{"formula": "Ca₁₅MgBi₈I₈", "sg": "#7", "xc": "r2SCAN+rVV10", "density [g/cm³]": 4.98, "energy above competing phases [meV/atom]": 23, "cohesive energy [eV/atom]": 3.43}